Simulation summary

Compound, Space group, System, Functional, Remark, Result
AlB₆Sb₇, "Fmm2, no. 42", -, vdW-DF, doubtful: it includes the strain energy of another functional's geometry, formation enthalpy 0.83 eV per atom
caesium cadmium bromide, "P6₃/mmc, no. 194", -1% uniaxial strain along [11-20], PBE+D3(BJ), -, E(ε) − E(0) 0.288 meV per atom; uniaxial tensile stress (negative in compression) -0.287 GPa
Mg₃Na₂P₂S, "P4/mmm, no. 123", "-2.4% biaxial strain in the (001) plane, other dimensions held", GGA-PBEsol, without LO-TO splitting, highest phonon wavenumber at q = 0 (without LO–TO splitting) 399 cm⁻¹
W₂MoS₄Se₂, -, "free-standing 2D crystal, +4% biaxial strain in its plane", MS2, doubtful, conduction band minimum below the vacuum level 4.80 eV